When PuNBr (P4/nmm) is calculated with r2SCAN+rVV10, the depth of the opposite-spin VBM below the overall VBM is 1.33 eV and the fully spin-polarised energy range at the bottom of the conduction band is 1.21 eV.
We ran r2SCAN+U on PuK₂Br₅ (Pnma) and found that its depth of the opposite-spin VBM below the overall VBM is 0.71 eV and its fully spin-polarised energy range at the bottom of the conduction band is 1.66 eV.
We ran r2SCAN on RbEuSe₂O₈ (C2/m) and found that its depth of the opposite-spin VBM below the overall VBM is 0.36 eV and its fully spin-polarised energy range at the bottom of the conduction band is 3.84 eV.
When Am₃Al₄LaO₁₂ (C2) is calculated with r2SCAN, the depth of the opposite-spin VBM below the overall VBM is 0.02 eV and the fully spin-polarised energy range at the bottom of the conduction band is 0.27 eV.